Calculated properties

r2SCAN+rVV10 run on clean tungsten (110) surface, WF6 adsorbed on a full inhibitor layer of bis(dimethylamino)dimethylsilane (bound by SiMe2(NMe2)2 → SiC4H12N* + C2H6N*; 1.3 per nm²), 1.48 nm² supercell (remark: the inhibitors move aside, over an unknown barrier) finished: d_min(F_molecule–W_surface) = 2.05 Å, shortest W(molecule)–W(surface) distance = 2.77 Å, height of the precursor's W relative to the undisturbed layer's topmost non-H atom = -1.3 Å, Bader net charge of the adsorbate = -1.88 e